DFT results

Task: estimate the DFT (r2SCAN) result for FeCo₄Pt (#191) (remark: doubtful: the average over energy may be far from the value at the Fermi level itself, and can even change the other way).
Answer: density of states within about 0.2 eV of the Fermi energy 0.713 states/eV per atom

Q: What does DD-RSH-CAM give for CdTe (cadmium telluride) (#136) (+1.12% [001]/[110] shear strain)?
A: The computed smallest valence-to-conduction band gap at the same k-point is 1.690 eV.
Experimentally, unstrained CdTe (zinc blende, F-43m) has a band gap of 1.5 eV.

Q: What does DFT (PBEsol) give for Zr₃PtNiAgAl₃ (#189)?
A: The density of states within about 0.4 eV of the Fermi energy is 0.550 states/eV per atom and the E − E(P6̄ ordering) is -1.549 meV/atom.

Q: What does hybrid DFT (HSE06) give for Co₂Ni₂Cu₃ (#44) (at p = 8 GPa)?
A: The density of states within about 0.2 eV of the Fermi energy is 0.329 states/eV per atom, the DOS spin polarization near E_F is -32.63 % and the largest on-site spin moment is 2.197 Bohr magnetons.